Q: What does r2SCAN give for Cu2Au2Te5Se (Pmmn)?
A: The calculated energy gap is 0.00 eV.

Q: What does r2SCAN give for In2Mn (P4/mmm)?
A: The ρ is 6.97 g/cm³, the cohesive energy (E_coh) is 2.73 eV/atom and the DOS at E_F is 0.332 per eV per atom.

Task: estimate the r2SCAN result for Sc2ZrGa (P-3m1).
Answer: volume 21.1 Å³/atom

Q: What does r2SCAN give for HfPa2CaO8 (P-42m)?
A: The ρ is 8.90 g/cm³, the energy relative to competing phases is 45 meV per atom and the cohesive energy (E_coh) is 7.46 eV/atom.

Q: What does QSGW with the vertex give for ScCdYTe4 (Imma)?
A: The bandgap E_g (QSGW + vertex) is 1.02 eV and the lowest direct QP bandgap (QSGW incl. vertex correction) is 1.02 eV.

Task: estimate the r²SCAN+rVV10 result for Ge2NbOF7 (P21).
Answer: modulus of rigidity 15 GPa and Young's modulus E 38 GPa

Q: What does r2SCAN give for Tb2CdTe4 (Fd-3m)?
A: The bulk modulus is 45 GPa.

Task: estimate the the study of doping limits (r²SCAN+rVV10, against HSE06's band edges) result for NaMg2GaTe4 (I-42m).
Answer: upper limit of the Fermi level under n-type doping, measured down from the CBM 0.94 eV

Q: What does HSE06 give for MnCa2AsN (P4/mmm)?
A: The calculated energy gap is 0.65 eV.

Q: What does r2SCAN give for KMg2PTe (C2/m)?
A: The modulus of rigidity is 21 GPa and the Young's modulus E is 51 GPa.

Q: What does HSE06 give for Mg4In4SnTe12 (C2)?
A: The calculated energy gap is 0.76 eV.

Task: estimate the PBEsol result for the (001) surface plane of Sc4YbO6 (Cmcm).
Answer: surface energy per unit area 1.23 J/m^2

Q: What does PBEsol give for the (110) surface of Hf3Re3N (Fd-3m)?
A: The surface energy per unit area is 2.89 J/m^2.

Task: estimate the HSE06+D3 result for ZnGaPS (R3m).
Answer: calculated energy gap 2.79 eV

Q: What does r2SCAN give for Zr3Sc5N8 (R-3m)?
A: The volume is 11.6 Å³/atom.

Task: estimate the r²SCAN+rVV10 result for Ge (I-43m).
Answer: magnetization M 0.00 Bohr magnetons per atom

Q: What does r2SCAN give for Al3GaAuCu3O8 (R-3m)?
A: The heat of formation is -2.04 eV/atom.

Task: estimate the r2SCAN result for BeTiC (P6_3/mmc).
Answer: volume 8.6 Å³/atom

Task: estimate the r2SCAN result for Mn13Na2Ge3 (I4/mmm).
Answer: modulus of rigidity 31 GPa and Young's modulus E 78 GPa

Task: estimate the r2SCAN result for CuGaSi2O6 (C2/c).
Answer: ρ 4.56 g/cm³, energy relative to competing phases 111 meV per atom and cohesive energy (E_coh) 5.62 eV/atom

Task: estimate the r2SCAN result for the (110) surface plane of Cd7Ag24O32 (I23).
Answer: surface energy per unit area 0.96 J/m^2

Task: estimate the HSE06 result for TlSr2Cl5 (P21/c).
Answer: calculated min. direct gap 5.29 eV and calculated band-gap energy (incl. SOC) 4.95 eV

Task: estimate the r2SCAN result for the (010) surface of LiCu3MgSi2S7 (Cc).
Answer: surface energy per unit area 0.43 J/m^2

Q: What does r2SCAN give for HfGe2O6 (Pbcn)?
A: The heat of formation is -2.46 eV/atom.